Calculated properties

## the gas-phase ligand exchange IrH(CO)4 + Zn(C2H5)2 → Ir(C2H5)(CO)4 + ZnH(C2H5)
ωB97X-D3(BJ) results
length of the first reactant's iridium–hydrogen bond undergoing reaction: 1.62 Å
Mayer's bond order for the reacting iridium-hydrogen bond in the first-listed reactant: 0.76
Ir partial charge in the first reactant (Hirshfeld scheme): -0.02 e
r(Zn-C) for the reacting bond of reactant 2: 1.96 Å
Mayer bond order (MBO) of the reactive Zn–C bond in the second reactant: 0.97
Hirshfeld partial charge on the Zn atom of the second reactant: 0.48 e